Computed values

[LDA] oxygen-deficient Ga-doped rutile TiO2 (2 Ti-site Ga and 1 O vacancy in 8 f.u.), lowest arrangement found, (101) film clamped to the lattice of SnO2, space group P1, the ideal rutile cell's axes, single domain at 0 K and fixed strain (remark: the same calculation in r2SCAN+rVV10 missed its lab check; for one orientation of the dopants; the cell is polar, so this may be a frozen ferroelectric's response; r2SCAN+rVV10 missed a lab check of how strain shifts anatase's soft mode; undoped rutile TiO2 comes out much too soft): polarization induced by 1 MV/cm (normal to the film, in the softer sense) = 5.88 μC/cm², energy density stored at 1 MV/cm (normal to the film, in the softer sense) = 3.13 J/cm³
[HSE] 2H-MoSe2 (space group P63/mmc), interstitial Ru (remark: a lower state may be missing; a charge may not be stable; this method missed its lab check on levels): emission width at 300 K (electron capture at charge +1) = 0.17 eV
[LDA] Zr-substituted perovskite SrTiO3 (1 Zr on Ti sites per 4 formula units), (001) film at 0% biaxial strain, space group P1, pseudocubic axes a ≤ b (remark: not checked against measurements; for one orientation of the dopants; the cell is polar, so this may be a frozen ferroelectric's response; its symmetry isn't settled; omits the quantum motion that keeps real SrTiO3 non-polar; includes local shifts around the defects): ionic polarization from formal charges = 13.1 μC/cm²
[PBEsol ΔSCF on r²SCAN+rVV10 geometries] β-Si3N4(0001) slab terminated by 6.0 NH2 and 6.0 NH per square nanometer of surface, Si atom (in C4H12NSi; bonded to 2 H and N, and to N of the surface) of the adsorbed product of the step N-H* + SiH2(NHtBu)2 → N-SiH2(NHtBu)* + tBuNH2, coverage 0.67 per nm² (remark: not checked against measurements; the product may have lower forms): core-level Si 2p3/2 binding-energy shift (relative to Si bonded to 2 H and 2 N in gaseous SiH2(NHtBu)2) = -1.18 eV